DFT results

PBE run on AlGaN3Sc in P3m1 finished: E_form = -0.97 eV per atom
PBE+U run on Fe2O4Pt in Imma finished: E_form = -1.31 eV per atom
SevenNet-0 (machine-learned potential) run on GeSn2N4 in R3m finished: E_form = 0.14 eV per atom
PBEsol run on paraelectric lithium niobate (remark: doubtful: it includes the strain energy of another functional's geometry) finished: E_form = -2.62 eV per atom [expt.: LiNbO3 (R3c): formation enthalpy -1338 kJ/mol]